DFT results

C18H14Cl2CoN4 in Pc; r2SCAN+rVV10; cobalt site moment 2.39 Bohr magnetons
La6Zn2N in P21/c; r2SCAN; zinc site moment -0.09 Bohr magnetons
Sc2Co3Al in P63/mmc; r2SCAN; scandium site moment -0.27 Bohr magnetons; cobalt site moment 1.63 Bohr magnetons
Li2SrPuCl8 in P2/m; r2SCAN+rVV10; plutonium site moment 3.87 Bohr magnetons
Cs2NaNpCl6 in I4/m; r2SCAN+rVV10; neptunium site moment 3.67 Bohr magnetons
NiRh4Pt4 in I4/mmm; r2SCAN; nickel site moment 1.13 Bohr magnetons; rhodium site moment 0.69 Bohr magnetons; platinum site moment 0.33 Bohr magnetons
CaNi4Cu in P-6m2; r2SCAN; calcium site moment -0.04 Bohr magnetons; copper site moment 0.03 Bohr magnetons
Fe2PtCu in Cmmm; r2SCAN; iron site moment 3.11 Bohr magnetons; platinum site moment 0.38 Bohr magnetons; copper site moment 0.07 Bohr magnetons
CuNiPdO4 in Imma; r2SCAN+U; copper site moment -0.44 Bohr magnetons; nickel site moment 1.51 Bohr magnetons
LiTl2GdCl6 in P-1; r2SCAN+rVV10; gadolinium site moment 6.94 Bohr magnetons
MgTiV(PO4)3 in Cc; r2SCAN+U; vanadium site moment 1.49 Bohr magnetons
YIr2Al3 in P6/mmm; r2SCAN; yttrium site moment 0.09 Bohr magnetons; iridium site moment 0.06 Bohr magnetons
CsUNb2O8 in P-3m1; r2SCAN+U; uranium site moment 0.90 Bohr magnetons
Pd2Au in Immm; r2SCAN; palladium site moment 0.21 Bohr magnetons; gold site moment 0.04 Bohr magnetons
Fe5Co in C2/m; r2SCAN; cobalt site moment 1.90 Bohr magnetons
Rb3CuF5 in P4/mbm; r2SCAN+U; copper site moment 0.75 Bohr magnetons
La6AuZn2 in Fmmm; r2SCAN; zinc site moment -0.07 Bohr magnetons
WCo10B3 in Fm-3m; r2SCAN; tungsten site moment -0.12 Bohr magnetons; boron site moment -0.08 Bohr magnetons
Rb2NbBr2Cl4 in I4/mmm; r2SCAN+rVV10; niobium site moment 0.63 Bohr magnetons
Ti2MnFeIr2Al2 in P-4m2; r2SCAN; titanium site moment 0.08 Bohr magnetons; manganese site moment 3.49 Bohr magnetons; iron site moment -1.83 Bohr magnetons
Ti2PdSn in I4/mmm; r2SCAN; titanium site moment 0.87 Bohr magnetons; palladium site moment 0.08 Bohr magnetons; tin site moment -0.03 Bohr magnetons
GeV4Se4S4 in F-43m; r2SCAN; vanadium site moment 1.69 Bohr magnetons; selenium site moment -0.12 Bohr magnetons; sulfur site moment -0.06 Bohr magnetons
Ba3Y2TcO9 in P-3m1; r2SCAN; technetium site moment 0.55 Bohr magnetons
Ba2LaTeO6 in I4/m; r2SCAN; tellurium site moment 0.07 Bohr magnetons